{"compound": "In2CaBa2O6", "space_group": "I4/mmm", "system": "electrons in the conduction band", "method": "HSE06 + SOC", "Seebeck coefficient (1e+18 cm⁻³ doping, 300 K) [μV K⁻¹]": -366, "Seebeck coefficient (1e+19 cm⁻³ doping, 300 K) [μV K⁻¹]": -181, "Seebeck coefficient (1e+20 cm⁻³ doping, 300 K) [μV K⁻¹]": -58}
{"compound": "ZrMg6O8", "space_group": "Fm-3m", "method": "r²SCAN", "static dielectric constant ε0": 12.2}
{"compound": "ZnErRbTe3", "space_group": "Cmcm", "method": "r²SCAN+rVV10", "Rb rms displacement from equilibrium along a, ⟨u_a²⟩^(1/2), at 298 K [Å]": 0.139, "u_rms(Rb) along b at 298 K [Å]": 0.145, "rms displacement of Rb along c at 298 K [Å]": 0.197, "Er rms displacement from equilibrium along a, ⟨u_a²⟩^(1/2), at 298 K [Å]": 0.100, "u_rms(Er) along b at 298 K [Å]": 0.133, "rms displacement of Er along c at 298 K [Å]": 0.107}
{"compound": "In3AgSb2Te2", "space_group": "P-4m2", "method": "r²SCAN+rVV10", "phonon free energy at 50 K [meV/atom]": 18, "phonon free energy at 100 K [meV/atom]": 10, "phonon free energy at 200 K [meV/atom]": -20, "phonon free energy at 298 K [meV/atom]": -62, "phonon free energy at 600 K [meV/atom]": -235, "phonon free energy at 1000 K [meV/atom]": -525}